DFT results

clean m-HfO2(-111), Hf atom (in C4H12HfN2; bonded to 2 N, and to 3 O of the surface) of the adsorbed product of the step Hf(NMe2)3* → Hf(NMe2)2* + NMe2* (earlier: Hf(NMe2)4 dissociates at its bond to NMe2), adsorbate coverage of 0.76 per nm² by r²SCAN+rVV10 (remark: the product may have lower forms) => smallest bond length d(Hf–N) 2.03 Å, longest Hf-N bond distance 2.13 Å, length of the shortest bond from hafnium to surface oxygen 1.92 Å, distance from Hf to the farthest surface O atom bonded to it 2.54 Å, height above the topmost non-hydrogen atom of the adsorbate-free surface 1.2 Å
clean (001) face of TiSi2 in the C54 structure, Hf atom (in C6H18HfN3; bonded to 3 N, and to 2 Si of the surface) of reacted HfCp(NMe2)3 (split into C6H18HfN3 (on Si and Ti) and C5H5 (on Ti)), adsorbate coverage of 0.64 per nm² by r²SCAN+rVV10 (remark: the thin slab distorts; the surface is metastable, as it has a lower form; other products may be lower) => smallest bond length d(Hf–N) 2.06 Å, longest Hf-N bond distance 2.24 Å, length of the shortest bond from hafnium to surface silicon 2.61 Å, distance from Hf to the farthest surface Si atom bonded to it 2.77 Å, height above the topmost non-hydrogen atom of the adsorbate-free surface 2.3 Å